Calculated properties

DFT-PBE run on SrPbTi2O6 (Amm2), -2% isotropic strain within the (001) plane finished: hole mass (harmonic mean over directions) = 0.950 m_e
DFT-PBE run on InYAl2N4 (P-42m) finished: hole mass (harmonic mean over directions) = 1.383 m_e
DFT-r2SCAN run on GaN, sheet finished: hole mass (harmonic mean over directions) = 1.199 m_e
DFT-PBEsol run on KAsSiO (R3m) finished: hole mass (harmonic mean over directions) = 0.992 m_e
DFT (LDA) run on ordered K0.5Li0.5S (P63/mmc) finished: hole mass (harmonic mean over directions) = 0.955 m_e
DFT-PBE run on tetragonal BaTiO3 (P4mm), -2.4% isotropic strain within the (110) plane (remark: doubtful) finished: hole mass (harmonic mean over directions) = 1.229 m_e
DFT-PBE run on PbHfO3 (I4/m) finished: hole mass (harmonic mean over directions) = 1.240 m_e
DFT-PBEsol run on ordered Ge0.25Si0.75O2 (Immm), (010) plane strained biaxially by +3%, remaining dimensions unchanged finished: hole mass (harmonic mean over directions) = 1.353 m_e, energy relative to the unstrained cell = 33.26 meV/atom, mean in-plane stress, positive in tension = 20.06 GPa
PBE+SOC run on ordered AlP0.5As0.5 (R3m), in the unit cell of Ga2PAs finished: hole mass (harmonic mean over directions) = 0.302 m_e
DFT-r2SCAN run on ordered GeS0.5Te0.5 (Cm), -2% isotropic strain within the (001) plane finished: hole mass (harmonic mean over directions) = 0.372 m_e, energy relative to the unstrained cell = 3.670 meV/atom, mean in-plane stress, positive in tension = -1.125 GPa
DFT-PBE run on Ba2CaSn3O9 (P4/mmm) (remark: doubtful) finished: hole mass (harmonic mean over directions) = 1.202 m_e
DFT (LDA) run on Pb3ZrTi2O9 (Pmm2), +3% isotropic strain within the (100) plane finished: hole mass (harmonic mean over directions) = 0.488 m_e, energy relative to the unstrained cell = 12.74 meV/atom, mean in-plane stress, positive in tension = 5.152 GPa
mBJ run on TiO2-II (Pbcn), +1.5% isotropic strain within the (010) plane finished: hole mass (harmonic mean over directions) = 2.198 m_e [experiment: unstrained TiO2 (anatase, I41/amd): hole mass = 0.8 m_e]
rev-vdW-DF2 run on K2TiAs2 (Ibam) finished: hole mass (harmonic mean over directions) = 0.332 m_e
DFT-PBE run on GeSi2O6 (C222) (remark: doubtful) finished: hole mass (harmonic mean over directions) = 2.834 m_e
r2SCAN+rVV10 run on tetragonal LaOBiS2, uniaxial strain ε = +1.5% along [110] finished: hole mass (harmonic mean over directions) = 0.266 m_e, energy relative to the unstrained cell = 2.306 meV/atom, uniaxial stress, positive in tension = 2.141 GPa